DFT results

Q: What does RPBE ΔSCF on r2SCAN+rVV10 geometries give for a surface Pd atom (bonded to 9 Pd, and to Ga of the adsorbate; level with the adsorbate-free surface's top heavy atom; one of 3 alike) beside reacted GaEt3 (split into C2H5Ga (on Pd) and 2 × C2H5 (on Pd)) on bare Pd(111) (coverage 0.95 per nm²) (remark: its lab check passed, but had no case like this; other products may be lower)?
A: The Pd 3d5/2 core-level binding energy relative to E_F (calibrated against one experimental peak) is 335.37 eV and the Pd 3d5/2 relative binding energy (substrate line set to zero) is 0.28 eV.